Computed values

r²SCAN+D3(BJ) predicts that SiH (P3̄m1) (biaxial ε∥ = -2%, (0001) plane) has a calculated band gap of 2.2 eV. Experimentally, Si0.5Ge0.5 (alloy, amorphous) has an optical gap of 1.43 eV (film, hydrogenated a-Si,Ge:H, about 50 at.% Ge, magnetron sputtered, Tauc plot). GFN1-xTB (tight binding) predicts that SiGe (R-3m) (+1% biaxial strain in the (0001) plane) has a calculated band gap of 0.2 eV.